First-principles data

monoclinic gallium oxide, Ga-site As, 4i site, CN = 6 (O), mean d = 2.00 Å by r2SCAN → distance from the As atom to its nearest neighbour, O (charge +2) 1.82 Å, displacement of the As atom from the lattice site (charge +2) 0.03 Å, distance from the As atom to its nearest neighbour, O (charge 0) 1.98 Å, displacement of the As atom from the lattice site (charge 0) 0.06 Å
rutile TiO2 (P42/mnm), As on Ti's site by DD-RSH-CAM → distance from the As atom to its nearest neighbour, O (charge +1) 1.83 Å, displacement of the As atom from the lattice site (charge +1) 0.00 Å, distance from the As atom to its nearest neighbour, O (charge 0) 1.82 Å, displacement of the As atom from the lattice site (charge 0) 0.04 Å, distance from the As atom to its nearest neighbour, O (charge -1) 2.04 Å, displacement of the As atom from the lattice site (charge -1) 0.03 Å
LiNbO3-type lithium tantalate, As interstitial by DD-RSH-CAM → distance from the As atom to its nearest neighbour, O (charge +5) 1.82 Å, distance from the As atom to its nearest neighbour, O (charge -1) 1.94 Å, distance from the As atom to its nearest neighbour, Li (charge -3) 2.29 Å
cubic SrTiO3 (Pm-3m), As on O's site by HSE06 → distance from the As atom to its nearest neighbour, O (charge +5) 1.86 Å, displacement of the As atom from the lattice site (charge +5) 0.70 Å, distance from the As atom to its nearest neighbour, O (charge +3) 1.81 Å, displacement of the As atom from the lattice site (charge +3) 0.82 Å, distance from the As atom to its nearest neighbour, O (charge +1) 1.91 Å, displacement of the As atom from the lattice site (charge +1) 0.15 Å
HfSiO₄ (hafnium silicate) (I4₁/amd, #141), Hf-site As by DD-RSH-CAM → distance from the As atom to its nearest neighbour, O (charge +1) 1.83 Å, displacement of the As atom from the lattice site (charge +1) 0.44 Å, distance from the As atom to its nearest neighbour, O (charge 0) 1.86 Å, displacement of the As atom from the lattice site (charge 0) 0.41 Å, distance from the As atom to its nearest neighbour, O (charge -1) 2.12 Å, displacement of the As atom from the lattice site (charge -1) 0.04 Å
tetragonal BaTiO3 (P4mm), interstitial As by r2SCAN (remark: the perfect host is probably unstable at 0 K) → distance from the As atom to its nearest neighbour, O (charge +5) 1.74 Å, distance from the As atom to its nearest neighbour, O (charge +4) 1.81 Å, distance from the As atom to its nearest neighbour, O (charge +3) 1.90 Å, distance from the As atom to its nearest neighbour, O (charge -1) 1.76 Å
ferroelectric orthorhombic zirconia, O-site As, 4a site, nearest neighbours 3 Zr + 1 O, d_avg = 2.23 Å by r2SCAN → distance from the As atom to its nearest neighbour, O (charge +5) 1.80 Å, displacement of the As atom from the lattice site (charge +5) 1.60 Å, distance from the As atom to its nearest neighbour, O (charge +3) 1.88 Å, displacement of the As atom from the lattice site (charge +3) 1.19 Å, distance from the As atom to its nearest neighbour, O (charge +1) 1.93 Å, displacement of the As atom from the lattice site (charge +1) 0.71 Å
rhombohedral lithium niobate (R3c, #161), O-site As by r2SCAN → distance from the As atom to its nearest neighbour, O (charge +3) 1.84 Å, displacement of the As atom from the lattice site (charge +3) 1.30 Å, distance from the As atom to its nearest neighbour, O (charge +1) 1.92 Å, displacement of the As atom from the lattice site (charge +1) 0.68 Å, distance from the As atom to its nearest neighbour, Li (charge -1) 2.32 Å, displacement of the As atom from the lattice site (charge -1) 0.57 Å